{"compound": "Cu", "space_group": "Fm-3m", "system": "solute Si on the (111) surface, unreconstructed, with the B step (close-packed, with a triangular microfacet), on the vicinal (332) surface with terraces 11.7 Å wide, one Si per 7.6 Å of step, with Si in place of a step-edge Cu atom", "method": "DFT (PBEsol)", "remark": "converged only to about 0.04 eV", "change in the work function from the clean surface's [eV]": 0.12}